{"compound": "the reaction RuHCl3* + H* → RuCl3* + H2* on Al/Ru-terminated RuAl(110)", "method": "r2SCAN+rVV10//rev-vdW-DF2", "remark": "this method puts whole depositions too far uphill; the slab's lower magnetic state isn't used", "ΔE of reaction with adsorbates at infinite separation [eV]": 0.69}
{"compound": "the reaction Hf(NH2)F* → Hf(NH2)* + F* on Hf/N-terminated HfN(100)", "method": "rev-vdW-DF2", "hafnium-fluorine distance in the activated complex (bond being broken) [Å]": 3.52, "transition-state imaginary-mode wavenumber with immobile slab atoms, sign dropped [cm^-1]": 112, "net QTAIM charge on the adsorbate in the transition state [e]": -0.71, "ZPE(TS) − ZPE(reactant state) [eV]": -0.02}
{"compound": "Ge", "system": "substitutional Hg impurity, at the measured lattice, charge 0, spin 1, about C3v symmetry, nucleus: Ge with 3 Ge at 2.43 Å and 1 Hg at 2.50 Å, 2.5 Å from the atom with the most spin", "method": "DD-PBE0 on HSE06 geometries", "remark": "the ground state is unsure; probably depends on the cell's size; sensitive to the k-mesh", "net spin within the atom's Voronoi cell [electrons]": 0.011}
{"compound": "bare (-111) surface of the monoclinic polymorph of ZrO2", "system": "ordered monolayer of the alcohol C4H10O (R-OH → RO* + H*, R = butyl, H* on a surface anion)", "method": "r2SCAN+rVV10 on rev-vdW-DF2 geometries", "remark": "not checked against measurements; a small difference, which magnifies errors; at one density or more, protons moved, so the layer isn't quite the equation's product", "incremental reaction energy per added molecule (2.25 → 4.51 nm⁻², negative if exothermic) [eV]": -1.4}
{"compound": "α-cristobalite SiO2(101) surface with 4.9 single silanol groups per nm²", "system": "band of the symmetric C-H stretch of CH3 bonded to C (4 modes per cell) at the reacting site after the step O-SiMe3* + [AlMe2(OiPr)]2 → O-Al2Me3(OiPr)2* + SiMe4 (earlier: SiMe3(NMe2) binds at O-H and loses NMe2 as HNMe2), A_cell = 1.6 nm²", "method": "r2SCAN+rVV10", "remark": "the product may have lower forms", "mean internuclear distance r of the bonds taking part in the stretch [Å]": 1.094, "k∥ (Cartesian, interatomic, along the bond) [eV/Å²]": 29.8}
{"compound": "perovskite-type GdScO3", "system": "(110)-oriented film under +2% biaxial strain, Pnma phase, pseudocubic axes with a ≤ b, single domain, constant strain, T = 0 K", "method": "r2SCAN+rVV10 with PBEsol's Born charges and ε∞", "remark": "not checked against measurements", "average static dielectric constant": 24.5, "static out-of-plane permittivity": 23.9, "static k-value in the a direction": 22.4, "εb(0)": 22.4, "εc(0)": 28.7}
{"compound": "dissociation of adsorbed SiH3N(CH3)2 into adsorbed N(CH3)2 and SiH3 on Si-terminated NiSi2(111) with 15.6 preadsorbed Ni atoms per nm²", "system": "lateral cell area: 1.15 nm²", "method": "r2SCAN+rVV10//rev-vdW-DF2", "remark": "the same calculation in rev-vdW-DF2 missed its lab check on clean surfaces' barriers", "Ea from the adsorbed reactant [eV]": 1.21, "ETS − E(gas-phase reactant) [eV]": -1.58}
{"compound": "monoclinic HfO2", "space_group": "No. 14", "system": "Rh-on-Hf substitution, charge 0, spin 1/2, about C1 symmetry, nucleus: O with 1 Rh at 1.96 Å and 2 Hf at 2.07 to 2.09 Å, 1.96 Å from the atom with the most spin", "method": "r2SCAN on HSE06 geometries", "CQ(¹⁷O) [MHz]": -6.21, "net spin within the atom's Voronoi cell [electrons]": 0.008}